Task: estimate the LDA result for the scandium iron antimonide ScFeSb [P63mc, no. 186] (spin polarisation off) (remark: doubtful: it includes the strain energy of another functional's geometry).
Answer: energy difference E − E(FM start) 4.71 meV per Fe atom

Q: What does LDA give for Hf4FeZn3 intermetallic [P4/mmm, no. 123] (spin polarisation off) (remark: doubtful: it includes the strain energy of another functional's geometry)?
A: The energy difference E − E(FM start) is 15.58 meV per Fe atom.

Task: estimate the BEEF-vdW result for LaTa2Fe3 intermetallic [P4/mmm, no. 123] (alternating spin-up and spin-down (110) planes) (remark: doubtful: it includes the strain energy of another functional's geometry).
Answer: energy difference E − E(FM start) -1.46 meV per Fe atom

Q: What does LDA give for LaFe4Al8 [I4/mmm] (spins alternating (110) planes) (remark: doubtful: it includes the strain energy of another functional's geometry)?
A: The energy difference E − E(FM start) is -2.95 meV per Fe atom.

Task: estimate the optB88-vdW result for the iron aluminum germanide Fe6AlGe [P-6m2, no. 187] (spin polarisation off) (remark: doubtful: it includes the strain energy of another functional's geometry).
Answer: energy difference E − E(FM start) 310.9 meV per Fe atom

Q: What does TM give for ZrTa2Fe3 intermetallic [P4/mmm, no. 123] (spin polarisation off) (remark: doubtful: it includes the strain energy of another functional's geometry)?
A: The energy difference E − E(FM start) is 114.9 meV per Fe atom.

Task: estimate the LDA result for FeAl5 [P-62m] (spins alternating (10-11) planes) (remark: doubtful: it includes the strain energy of another functional's geometry).
Answer: energy difference E − E(FM start) -0.71 meV per Fe atom

Q: What does r²SCAN give for Zr5PtFe4 intermetallic [P4/mmm, no. 123] (alternating spin-up and spin-down (100) planes) (remark: doubtful: it includes the strain energy of another functional's geometry)?
A: The energy difference E − E(FM start) is 46.82 meV per Fe atom.

Q: What does r²SCAN give for the iron gallium oxide Fe2Ga2O5 [P-3m1, no. 164] (spin polarisation off) (remark: doubtful: it includes the strain energy of another functional's geometry)?
A: The energy difference E − E(FM start) is 1342 meV per Fe atom.

Task: estimate the AM05 result for FeSn2 [Fddd] (no spin) (remark: doubtful: it includes the strain energy of another functional's geometry).
Answer: energy difference E − E(FM start) 50.73 meV per Fe atom

Task: estimate the OFR2 result for Fe2Pt2Pd5 intermetallic [C2/m, no. 12] (spin polarisation off) (remark: doubtful: it includes the strain energy of another functional's geometry).
Answer: energy difference E − E(FM start) 1250 meV per Fe atom

Task: estimate the LAK result for Zr2Fe2GeSb [I-42d, no. 122] (spin polarisation off) (remark: doubtful: it includes the strain energy of another functional's geometry).
Answer: energy difference E − E(FM start) 879.5 meV per Fe atom

Q: What does rMS-RPBEl give for FePt2 intermetallic [I41/amd, no. 141] (alternating spin-up and spin-down (110) planes) (remark: doubtful: it includes the strain energy of another functional's geometry)?
A: The energy difference E − E(FM start) is 140.3 meV per Fe atom.

Task: estimate the r²SCAN result for the cesium iron fluoride Cs2FeF6 [P-3m1, no. 164] (alternating spin-up and spin-down (10-10) planes) (remark: doubtful: it includes the strain energy of another functional's geometry).
Answer: energy difference E − E(FM start) 1.40 meV per Fe atom

Task: estimate the SOGGA11 result for the iron gallium sulfide FeGa2S4 [P-3m1, no. 164] (alternating spin-up and spin-down (0001) planes) (remark: doubtful: it includes the strain energy of another functional's geometry).
Answer: energy difference E − E(FM start) 0.49 meV per Fe atom

Q: What does MS-B86bl give for the barium lanthanum iron oxide BaLaFe2O5 [P4/mmm, no. 123] (spin polarisation off) (remark: doubtful: it includes the strain energy of another functional's geometry)?
A: The energy difference E − E(FM start) is 859.9 meV per Fe atom.

Q: What does HSE give for CsFeI3 [P63/mmc] (no spin) (remark: doubtful: two programs disagree under PBEsol)?
A: The energy difference E − E(FM start) is 1881 meV per Fe atom.

Task: estimate the HSE result for CdFeC2O6 [R-3] (spins alternating (10-11) planes) (remark: doubtful: it includes the strain energy of another functional's geometry).
Answer: energy difference E − E(FM start) -101.9 meV per Fe atom

Q: What does OFR2 give for BaFeSbO6 [P312, no. 149] (alternating spin-up and spin-down (0001) planes) (remark: doubtful: it includes the strain energy of another functional's geometry)?
A: The energy difference E − E(FM start) is -1.70 meV per Fe atom.

Q: What does r²SCAN give for the lanthanum iron gallium sulfide La3FeGaS7 [P63, no. 173] (spin polarisation off) (remark: doubtful: it includes the strain energy of another functional's geometry)?
A: The energy difference E − E(FM start) is -331.7 meV per Fe atom.

Q: What does LAK give for the iron cadmium silicide Fe6CdSi [R-3m, no. 166] (spin polarisation off) (remark: doubtful: it includes the strain energy of another functional's geometry)?
A: The energy difference E − E(FM start) is 1178 meV per Fe atom.

Task: estimate the HSE12 result for Fe2ZnAl intermetallic [I4/mmm, no. 139] (alternating spin-up and spin-down (110) planes) (remark: doubtful: it includes the strain energy of another functional's geometry).
Answer: energy difference E − E(FM start) 214.8 meV per Fe atom

Q: What does LDA give for FeS6F2 [P-1, no. 2] (alternating spin-up and spin-down (001) planes) (remark: doubtful: it includes the strain energy of another functional's geometry)?
A: The energy difference E − E(FM start) is -0.33 meV per Fe atom.

Q: What does MS-PBEl give for Fe8Au [Immm] (no spin) (remark: doubtful: it includes the strain energy of another functional's geometry)?
A: The energy difference E − E(FM start) is 487.7 meV per Fe atom.